Computed values

## the gas-phase dissociative electron attachment e⁻ + AsCl3 → AsCl2⁻ + Cl
ωB97M-V//ωB97X-D3(BJ) results
remark: not checked against measurements; a ground state's spin is unsure
thermodynamic threshold energy at 0 K: 1.38 eV

## gas-phase dissociative ionization e⁻ + iPr-amd → CH3CNCH(CH3)2 + NiPr⁺ (rearranged) + 2 e⁻, parent molecule: the neutral radical of the N,N'-diisopropylacetamidinato ligand
B2GP-PLYP-D3(BJ)//ωB97X-D3(BJ) results
remark: not checked against measurements
thermodynamic threshold energy at 0 K: 9.71 eV

## gas-phase dissociative ionization e⁻ + PCl2(NHMe) → PCl2 + NHMe⁺ (rearranged) + 2 e⁻
CCSD(T)//ωB97X-D3(BJ) results
remark: not checked against measurements
thermodynamic threshold energy at 0 K: 9.30 eV

## electron-attachment-induced fragmentation of vapor-phase BHFCl into BFCl⁻ and neutral H
CCSD(T)//ωB97X-D3(BJ) results
remark: not checked against measurements
thermodynamic threshold energy at 0 K: 3.11 eV

## gas-phase dissociative ionization e⁻ + SbH2(NEtMe) → SbH(NEtMe)⁺ + H + 2 e⁻
ωB97M-V//ωB97X-D3(BJ) results
remark: not checked against measurements
thermodynamic threshold energy at 0 K: 9.31 eV

## the gas-phase dissociative ionization e⁻ + GeH2(SiH3) → GeH(SiH3) + H⁺ + 2 e⁻
ωB97M-V//ωB97X-D3(BJ) results
remark: not checked against measurements
thermodynamic threshold energy at 0 K: 15.94 eV

## gas-phase ion-pair formation e⁻ + IrCp(C2H4)(CO) → IrCp(C2H4)⁻ + CO⁺ + e⁻
r2SCAN-D4//ωB97X-D3(BJ) results
remark: not checked against measurements
thermodynamic threshold energy at 0 K: 15.85 eV

## gas-phase electron-impact dissociative ionization e + GeFI2 → GeI2⁺ + F + 2e
B2GP-PLYP-D3(BJ)//ωB97X-D3(BJ) results
remark: not checked against measurements
thermodynamic threshold energy at 0 K: 12.29 eV